| Compound | Space group | Method | Remark | Heat of formation [eV atom⁻¹] |
|---|---|---|---|---|
| Te6AsP7 | Pm | LDA | doubtful: it includes the strain energy of another functional's geometry | 0.2 |
| AgYSe₂ | P4̄2₁m, no. 113 | r2SCAN+rVV10 | doubtful: it includes the strain energy of another functional's geometry | -1.4 |
| HfZn₂O₄ | C2/m, no. 12 | PBEsol | - | -2.3 |
| AlTi₂ | P6̄2m, no. 189 | r²SCAN | - | -0.3 |